First-principles data

Task: estimate the B3LYP-D4/C-PCM with 12 explicit outer waters result for the aqueous species CrF₅(H₂O)²⁻ (octahedral, S = 3/2).
Answer: mean bond length from Cr to F 1.923 Å, mean bond length from Cr to water 2.079 Å, number of hydrogen bonds donated to the outer waters 2 and number of hydrogen bonds accepted from the outer waters 9

Task: estimate the B3LYP-D4/C-PCM with 12 explicit outer waters result for [CrF(H₂O)₅]+ (solvent: water) (octahedral coordination, spin multiplicity 5).
Answer: mean bond length from Cr to F 1.978 Å, mean bond length from Cr to water 2.283 Å, number of hydrogen bonds donated to the outer waters 10 and number of hydrogen bonds accepted from the outer waters 6

Task: estimate the B3LYP-D4/C-PCM with 12 explicit outer waters result for aqueous [CrO2F3(OH)]²⁻ (octahedral, singlet).
Answer: mean bond length from Cr to F 2.039 Å, mean bond length from Cr to oxo 1.585 Å, mean bond length from Cr to hydroxide 1.797 Å, number of hydrogen bonds donated to the outer waters 1 and number of hydrogen bonds accepted from the outer waters 7